Computed values

crystal	space group	system	method	result
ReSTe	P63mc, hexagonal	2D sheet, 2 monolayers	PBE+rVV10L	cleaving energy 0.4 J/m^2
LaAuO2	R-3m	(11-20) surface, 7.8 Å film	PBE	surface formation energy 0.6 J/m^2